Simulation summary

Ag5Sn (space group C2, no. 5) was studied in GGA-PBEsol, where its DOS near EF (about ±0.2 eV) equals 0.273 states/eV per atom, its GH equals 27.86 GPa, its isotropic Young's modulus in the Voigt–Reuss–Hill (VRH) scheme equals 76.96 GPa, its Poisson's ratio (Hill) equals 0.381, its longitudinal wave speed cL in a polycrystal equals 3.743 km/s and its polycrystalline transverse sound velocity equals 1.640 km/s.
Within HISS, Ni2Ge (space group P63/mmc) (-1% biaxial strain in the (11-20) plane) is found to have a calculated electronic band gap of 0.00 eV.
S5SeTaV2 (space group P3m1, no. 156) was studied in HSE06+D3(BJ) (remark: doubtful), where its E_f equals -1.13 eV per atom.
Within r2SCAN-L, IrPtTaZn (space group I-4m2, no. 119) is found to have a DOS near EF (about ±0.4 eV) of 0.363 states/eV per atom.